First-principles data

- monoclinic LiH₃SO (C2/m): r2SCAN+D3(BJ) (remark: doubtful: the cell and its end members may not have kept one structure) energy of mixing from LiH3O2 and LiH3S2 in the C2/m structure 77.76 meV/atom